Calculations on BaSnMoO6 (Pna21, orthorhombic) with DFT (r2SCAN) yield an average volume per atom of 13.9 Å³/atom.
With r2SCAN+rVV10, we obtain for BaTh2P2Se2 (I-4, tetragonal) a bulk modulus B0 of 74 GPa.